DFT results

Calculations on the (10-11) surface of Tm5MgIn3 [P63/mcm] with r2SCAN yield a specific surface energy of 1.15 J m⁻².